Calculated properties

compound; system; theory; remark; result
silanol-terminated SiO2(101) in the α-cristobalite structure, α_OH = 4.9 OH/nm² (single silanols only); "reaction O-Sn(NMe2)3* + NH3 → O-Sn(NH2)(NMe2)2* + HNMe2 (co-reactant's ligand exchange; following O-H* + Sn(NMe2)4 → O-Sn(NMe2)3* + HNMe2; the grafted Sn is bonded to one O of the surface), cell cross-section 1.63 nm² parallel to the surface"; ωB97M-V//r2SCAN+rVV10; r2SCAN+rVV10 missed its lab check on barriers; "activation energy from the adsorbed state 0.52 eV; ΔE‡ measured from the infinitely separated reactants -0.16 eV; reverse barrier from the adsorbed products 0.69 eV; effective energy barrier including the desorption step (largest climb from any state to any later state) 0.87 eV"
Si(100)-(2×1):H with one H per dimer atom; reaction Si-H* + Hf(MeCp)2Me(OMe) → Si-Hf(MeCp)2Me* + MeOH (Hf(MeCp)2Me(OMe) = methoxo(methyl)bis(methylcyclopentadienyl)hafnium), cell footprint 1.18 nm²; optB88-vdW//r2SCAN+rVV10; "r2SCAN+rVV10 missed its lab check on barriers; a lower path may exist; the saddle may be that of another motion"; "activation barrier from the adsorbed state 1.48 eV; transition-state level, with the zero of energy at the separated reactants 0.57 eV"